{"formula": "rhombohedral TiBi2AlO6", "sg": "R-3", "case": "(0001) plane strained biaxially by -1.2%", "xc": "PET-OMat-S (machine-learned potential)", "volume [Å³/atom]": 11.7}
{"formula": "rock-salt AgCl", "sg": "Fm-3m", "xc": "GW (G₀W₀@PBE)", "calculated band gap [eV]": 2.41, "experiment": "band gap 3.3 eV (rock-salt, indirect)"}
{"formula": "rhombohedral Mo3C2P", "sg": "R32", "case": "+2% biaxial strain in (0001), no Poisson relaxation", "xc": "revPBE", "density of states within about 0.2 eV of the Fermi level [states/eV per atom]": 0.292}
{"formula": "trigonal InGaSb2", "sg": "P3m1", "case": "-3% biaxial strain in (0001), no Poisson relaxation", "xc": "DFT-LDA", "energy relative to the unstrained cell [meV/atom]": 22.28, "mean in-plane stress, positive in tension [GPa]": -4.163}
{"formula": "monoclinic MgCo7O8", "sg": "Cm", "xc": "PBE+U", "lattice constant a [Å]": 11.31, "lattice constant b [Å]": 6.555, "lattice constant c [Å]": 5.251, "β of the conventional cell [°]": 90.00}
{"formula": "tetragonal CoPtSi4", "sg": "P4/mmm", "xc": "LAK", "density of states within about 0.2 eV of the Fermi level [states/eV per atom]": 0.200}
{"formula": "InGaSeTe", "sg": "P-3m1", "xc": "PBE+D3(BJ)", "bulk modulus [GPa]": 27}
{"formula": "tetragonal BaPbSn2O6", "sg": "P4/mmm", "xc": "r2SCAN meta-GGA", "remark": "doubtful", "hole mass (harmonic mean over directions) [m_e]": 1.448}